DFT results

We ran HSE on ZrTaAu8 (space group Cmmm) and found that its formation energy is -0.13 eV per atom.
When orthorhombic NiCoGeSi (space group Pmn21) is calculated with LDA (remark: doubtful: it includes the strain energy of another functional's geometry), the formation energy is -0.50 eV per atom.
When cubic intermetallic TaNi2 (space group Fd-3m) is calculated with GGA-PBEsol, the formation energy is -0.26 eV per atom.
When Ga4NPSbAs (space group I-4) is calculated with GGA-PBEsol, the formation energy is -0.23 eV per atom.
We ran HSE on monoclinic Ga2Au2P2SbAs (space group P2) and found that its formation energy is -0.04 eV per atom.
When tetragonal intermetallic TiNbCoAl5 (space group P4/mmm) is calculated with GGA-PBEsol, the formation energy is -0.28 eV per atom.
When GaAl2BN4 (space group Pm) is calculated with HSE, the formation energy is -0.99 eV per atom.
We ran r²SCAN on cubic rubidium vanadium chloride RbVCl6 (space group F-43m) and found that its formation energy is -1.47 eV per atom.
When Cd2SnO4 (space group Pbam) is calculated with GGA-PBEsol, the formation energy is -1.39 eV per atom.
When cubic cobalt scandium nitride CoSc3N (space group Pm-3m) is calculated with r²SCAN, the formation energy is -0.87 eV per atom.
When Ga3AlPSb3 (space group R3m) is calculated with HSE, the formation energy is -0.27 eV per atom.
When rhombohedral magnesium scandium carbide MgSc2C (space group R-3m) is calculated with MS2, the formation energy is -0.39 eV per atom.
We ran HSE on hexagonal zirconium tantalum boride Zr2TaB6 (space group P6/mmm) (remark: doubtful: it includes the strain energy of another functional's geometry) and found that its formation energy is -0.99 eV per atom.
When tetragonal intermetallic ScGa2Al3 (space group P-4m2) is calculated with r2SCAN+SOC, the formation energy is -0.24 eV per atom.
We ran GGA-PBEsol on Mo4PdSi5 (space group P4/mmm) and found that its formation energy is -0.26 eV per atom.
We ran HSE on IrCo3Si4 (space group R3) (remark: doubtful: it includes the strain energy of another functional's geometry) and found that its formation energy is -0.45 eV per atom.